Simulation summary

According to a learned potential, on slabs that it relaxed and DFT didn't, PbCuO2 (Imma) has an average surface energy of the equilibrium crystal shape from slabs relaxed with a machine-learned potential rather than DFT of 0.828 J/m2, a Wulff area fraction of the main facet family from slabs relaxed with a machine-learning potential but not with DFT of 55 %, an equilibrium crystal shape (ECS) flatness (slabs relaxed by ML potential, not DFT) of 1.03, an elongation of the equilibrium crystal shape from slabs relaxed with a machine-learned potential rather than DFT of 1.09 and a sphericity Ψ of the Wulff construction from slabs optimized with a machine-learned interatomic potential and not with DFT of 0.94. According to a learned potential, on slabs that it relaxed and DFT didn't, Sc3Cu4Ge4 (Immm) has an average surface energy of the equilibrium crystal shape from slabs relaxed with a machine-learned potential rather than DFT of 1.65 J/m2, a Wulff area fraction of the main facet family from slabs relaxed with a machine-learning potential but not with DFT of 39 %, an equilibrium crystal shape (ECS) flatness (slabs relaxed by ML potential, not DFT) of 1.124, an elongation of the equilibrium crystal shape from slabs relaxed with a machine-learned potential rather than DFT of 1.02 and a sphericity Ψ of the Wulff construction from slabs optimized with a machine-learned interatomic potential and not with DFT of 0.95. According to a learned potential, on slabs that it relaxed and DFT didn't, alpha-manganese(II) molybdate has an average surface energy of the equilibrium crystal shape from slabs relaxed with a machine-learned potential rather than DFT of 0.40 J/m2, a Wulff area fraction of the main facet family from slabs relaxed with a machine-learning potential but not with DFT of 69 %, an equilibrium crystal shape (ECS) flatness (slabs relaxed by ML potential, not DFT) of 1.03, an elongation of the equilibrium crystal shape from slabs relaxed with a machine-learned potential rather than DFT of 1.49 and a sphericity Ψ of the Wulff construction from slabs optimized with a machine-learned interatomic potential and not with DFT of 0.81. According to a learned potential, on slabs that it relaxed and DFT didn't, Sc4TiN4 (R-3m) has an average surface energy of the equilibrium crystal shape from slabs relaxed with a machine-learned potential rather than DFT of 1.59 J/m2, a Wulff area fraction of the main facet family from slabs relaxed with a machine-learning potential but not with DFT of 74 %, an equilibrium crystal shape (ECS) flatness (slabs relaxed by ML potential, not DFT) of 1.1, an elongation of the equilibrium crystal shape from slabs relaxed with a machine-learned potential rather than DFT of 1 and a sphericity Ψ of the Wulff construction from slabs optimized with a machine-learned interatomic potential and not with DFT of 0.85. At the a learned potential, on slabs that it relaxed and DFT didn't level, MnCo5Ga4 (P4/mmm) shows an average surface energy of the equilibrium crystal shape from slabs relaxed with a machine-learned potential rather than DFT of 2.055 J/m2, a Wulff area fraction of the main facet family from slabs relaxed with a machine-learning potential but not with DFT of 44 %, an equilibrium crystal shape (ECS) flatness (slabs relaxed by ML potential, not DFT) of 1, an elongation of the equilibrium crystal shape from slabs relaxed with a machine-learned potential rather than DFT of 1.02 and a sphericity Ψ of the Wulff construction from slabs optimized with a machine-learned interatomic potential and not with DFT of 0.93. According to a learned potential, on slabs that it relaxed and DFT didn't, Ba3Ir2O7 (I4/mmm) has an average surface energy of the equilibrium crystal shape from slabs relaxed with a machine-learned potential rather than DFT of 0.83 J/m2, a Wulff area fraction of the main facet family from slabs relaxed with a machine-learning potential but not with DFT of 50 %, an equilibrium crystal shape (ECS) flatness (slabs relaxed by ML potential, not DFT) of 1.862, an elongation of the equilibrium crystal shape from slabs relaxed with a machine-learned potential rather than DFT of 1 and a sphericity Ψ of the Wulff construction from slabs optimized with a machine-learned interatomic potential and not with DFT of 0.83. At the a learned potential, on slabs that it relaxed and DFT didn't level, La3Zn3Ga2 (Cmcm) shows an average surface energy of the equilibrium crystal shape from slabs relaxed with a machine-learned potential rather than DFT of 1.12 J/m2, a Wulff area fraction of the main facet family from slabs relaxed with a machine-learning potential but not with DFT of 27 %, an equilibrium crystal shape (ECS) flatness (slabs relaxed by ML potential, not DFT) of 1.103, an elongation of the equilibrium crystal shape from slabs relaxed with a machine-learned potential rather than DFT of 1.08 and a sphericity Ψ of the Wulff construction from slabs optimized with a machine-learned interatomic potential and not with DFT of 0.95. According to a learned potential, on slabs that it relaxed and DFT didn't, LaMgHg (P-62m) has an average surface energy of the equilibrium crystal shape from slabs relaxed with a machine-learned potential rather than DFT of 1.06 J/m2, a Wulff area fraction of the main facet family from slabs relaxed with a machine-learning potential but not with DFT of 40 %, an equilibrium crystal shape (ECS) flatness (slabs relaxed by ML potential, not DFT) of 1, an elongation of the equilibrium crystal shape from slabs relaxed with a machine-learned potential rather than DFT of 1.03 and a sphericity Ψ of the Wulff construction from slabs optimized with a machine-learned interatomic potential and not with DFT of 0.97. At the a learned potential, on slabs that it relaxed and DFT didn't level, Ba2CoO4 (Pnma) shows an average surface energy of the equilibrium crystal shape from slabs relaxed with a machine-learned potential rather than DFT of 0.81 J/m2, a Wulff area fraction of the main facet family from slabs relaxed with a machine-learning potential but not with DFT of 25 %, an equilibrium crystal shape (ECS) flatness (slabs relaxed by ML potential, not DFT) of 1.09, an elongation of the equilibrium crystal shape from slabs relaxed with a machine-learned potential rather than DFT of 1.02 and a sphericity Ψ of the Wulff construction from slabs optimized with a machine-learned interatomic potential and not with DFT of 0.941. At the a learned potential, on slabs that it relaxed and DFT didn't level, GeSiO4 (I-4) shows an average surface energy of the equilibrium crystal shape from slabs relaxed with a machine-learned potential rather than DFT of 1.96 J/m2, a Wulff area fraction of the main facet family from slabs relaxed with a machine-learning potential but not with DFT of 23 %, an equilibrium crystal shape (ECS) flatness (slabs relaxed by ML potential, not DFT) of 1, an elongation of the equilibrium crystal shape from slabs relaxed with a machine-learned potential rather than DFT of 1.129 and a sphericity Ψ of the Wulff construction from slabs optimized with a machine-learned interatomic potential and not with DFT of 0.97. At the a learned potential, on slabs that it relaxed and DFT didn't level, Fe6Ga (C2/m) shows an average surface energy of the equilibrium crystal shape from slabs relaxed with a machine-learned potential rather than DFT of 2.58 J/m2, a Wulff area fraction of the main facet family from slabs relaxed with a machine-learning potential but not with DFT of 13 %, an equilibrium crystal shape (ECS) flatness (slabs relaxed by ML potential, not DFT) of 1.01, an elongation of the equilibrium crystal shape from slabs relaxed with a machine-learned potential rather than DFT of 1.006 and a sphericity Ψ of the Wulff construction from slabs optimized with a machine-learned interatomic potential and not with DFT of 0.98. At the a learned potential, on slabs that it relaxed and DFT didn't level, Bi2AsSe2 (C2/m) shows an average surface energy of the equilibrium crystal shape from slabs relaxed with a machine-learned potential rather than DFT of 0.47 J/m2, a Wulff area fraction of the main facet family from slabs relaxed with a machine-learning potential but not with DFT of 34 %, an equilibrium crystal shape (ECS) flatness (slabs relaxed by ML potential, not DFT) of 1.42, an elongation of the equilibrium crystal shape from slabs relaxed with a machine-learned potential rather than DFT of 1.16 and a sphericity Ψ of the Wulff construction from slabs optimized with a machine-learned interatomic potential and not with DFT of 0.91. At the a learned potential, on slabs that it relaxed and DFT didn't level, Mg3WN4 (Pmn21) shows an average surface energy of the equilibrium crystal shape from slabs relaxed with a machine-learned potential rather than DFT of 1.52 J/m2, a Wulff area fraction of the main facet family from slabs relaxed with a machine-learning potential but not with DFT of 46 %, an equilibrium crystal shape (ECS) flatness (slabs relaxed by ML potential, not DFT) of 1.229, an elongation of the equilibrium crystal shape from slabs relaxed with a machine-learned potential rather than DFT of 1.27 and a sphericity Ψ of the Wulff construction from slabs optimized with a machine-learned interatomic potential and not with DFT of 0.86. At the a learned potential, on slabs that it relaxed and DFT didn't level, Rb2Mn2C12O12·2H2O (P21/c) shows an average surface energy of the equilibrium crystal shape from slabs relaxed with a machine-learned potential rather than DFT of 0.48 J/m2, a Wulff area fraction of the main facet family from slabs relaxed with a machine-learning potential but not with DFT of 33 %, an equilibrium crystal shape (ECS) flatness (slabs relaxed by ML potential, not DFT) of 1.35, an elongation of the equilibrium crystal shape from slabs relaxed with a machine-learned potential rather than DFT of 1.34 and a sphericity Ψ of the Wulff construction from slabs optimized with a machine-learned interatomic potential and not with DFT of 0.86. At the a learned potential, on slabs that it relaxed and DFT didn't level, SrGa2As2 (P2/m) shows an average surface energy of the equilibrium crystal shape from slabs relaxed with a machine-learned potential rather than DFT of 0.60 J/m2, a Wulff area fraction of the main facet family from slabs relaxed with a machine-learning potential but not with DFT of 66 %, an equilibrium crystal shape (ECS) flatness (slabs relaxed by ML potential, not DFT) of 1.07, an elongation of the equilibrium crystal shape from slabs relaxed with a machine-learned potential rather than DFT of 1.13 and a sphericity Ψ of the Wulff construction from slabs optimized with a machine-learned interatomic potential and not with DFT of 0.806. According to a learned potential, on slabs that it relaxed and DFT didn't, CeNi(BO3)2 (R-3) has an average surface energy of the equilibrium crystal shape from slabs relaxed with a machine-learned potential rather than DFT of 1.03 J/m2, a Wulff area fraction of the main facet family from slabs relaxed with a machine-learning potential but not with DFT of 62 %, an equilibrium crystal shape (ECS) flatness (slabs relaxed by ML potential, not DFT) of 1.258, an elongation of the equilibrium crystal shape from slabs relaxed with a machine-learned potential rather than DFT of 1 and a sphericity Ψ of the Wulff construction from slabs optimized with a machine-learned interatomic potential and not with DFT of 0.90.